DFT results

r²SCAN + Landauer transport gives the (114)[1-10] symmetric tilt grain boundary in C11b MoSi2 (remark: this method missed its lab check on pure metals' clean boundaries; may not be converged; sensitive to the cell, as the crystal has few channels) a specific resistance of 6.87 fΩ m², a mean electron reflection probability of 48.3 % and a Landauer conductance per area of 0.07033 ×10¹⁵ S/m².
LAK + Landauer transport predicts that the Σ39 (752)[-111] symmetric tilt grain boundary in bcc Mo (remark: the same calculation in r2SCAN missed its lab check) has a specific resistance of 0.842 fΩ m², a mean electron reflection probability of 49.0 % and a Landauer conductance per area of 0.5819 ×10¹⁵ S/m².